crystal, space group, system, theory, remark, result, measured
GaN, -, sulfur atom occupying a nitrogen lattice site (SN), r2SCAN with HSE06 band edges, further charges may be stable, transition level ε(+/0) measured from the VBM 3.17 eV; transition level ε(+/0) measured down from the CBM 0.03 eV, "GaN (P63mc): defect level below the conduction band 59 meV (for S, donor, S on N site, near sulfide-treated surface), defect level below the conduction band 48 meV (for S, donor, S-implanted and annealed, uncertainty 10 meV, temperature-dependent Hall)"
vysotskite (PdS), -, chlorine atom occupying a sulfur lattice site (ClS), r2SCAN with HSE06 band edges, -, transition level ε(+/0) measured from the VBM 0.83 eV; transition level ε(+/0) measured down from the CBM 0.02 eV, -
Cu2HgSiTe3Se, Cm, Li on Hg's site, HSE06 hybrid DFT, -, transition level ε(0/−) measured from the VBM 0.02 eV; transition level ε(0/−) measured down from the CBM 0.68 eV, -
Bi4Ta2O11, P-1, interstitial hydrogen (H_{i}), HSE06 hybrid DFT, -, transition level ε(+/−) measured from the VBM 3.27 eV; transition level ε(+/−) measured down from the CBM 0.79 eV, -
MgZn3Se4, I-42m, "Zn vacancy, site 4d at 0 0.5 0.25", HSE06 hybrid DFT, further charges may be stable, transition level ε(2+/0) measured from the VBM 0.49 eV; transition level ε(2+/0) measured down from the CBM 2.19 eV; transition level ε(0/−) measured from the VBM 0.94 eV; transition level ε(0/−) measured down from the CBM 1.74 eV; transition level ε(−/2−) measured from the VBM 0.98 eV; transition level ε(−/2−) measured down from the CBM 1.70 eV, -
brownmillerite Sr2In2O5, Ima2, "Cl on O's site, site 8c at 0.14 0.08 0.44", r2SCAN with HSE06 band edges, further charges may be stable, transition level ε(+/−) measured from the VBM 2.20 eV; transition level ε(+/−) measured down from the CBM 0.10 eV, -
Y3ScO6, R-3, interstitial hydrogen (H_{i}), HSE06 hybrid DFT, further charges may be stable, transition level ε(+/−) measured from the VBM 3.79 eV; transition level ε(+/−) measured down from the CBM 2.40 eV, -
perovskite YGaO3, -, gallium interstitial (Ga_{i}), r2SCAN with HSE06 band edges, further charges may be stable, transition level ε(3+/2+) measured from the VBM 3.89 eV; transition level ε(3+/2+) measured down from the CBM 1.93 eV; transition level ε(2+/+) measured from the VBM 4.87 eV; transition level ε(2+/+) measured down from the CBM 0.95 eV, -